LiCuMg₃Ni₃O₈ [No. 166] was studied in r2SCAN+U, where its ΔEf equals -1.92 eV atom⁻¹.

Within r2SCAN+rVV10, Mg5Se3 [P3] is found to have a ΔEf of -1.06 eV atom⁻¹.

Zr₂SnO₆ [No. 14] was studied in r2SCAN+rVV10, where its ΔEf equals -3.14 eV atom⁻¹.

Within r2SCAN+rVV10, CuWF₈ [No. 2] is found to have a ΔEf of -2.54 eV atom⁻¹.

Tl₂MoSe₄ [No. 5] was studied in r2SCAN+rVV10, where its ΔEf equals -0.49 eV atom⁻¹.

Within r2SCAN, FeGa₂Ge [No. 136] is found to have a ΔEf of 0.04 eV atom⁻¹.

Within r2SCAN+rVV10, Y₆Sc₃C₂N₆ [No. 162] is found to have a ΔEf of -1.55 eV atom⁻¹.

Se₂Br [No. 12] was studied in r2SCAN+rVV10, where its ΔEf equals -0.04 eV atom⁻¹.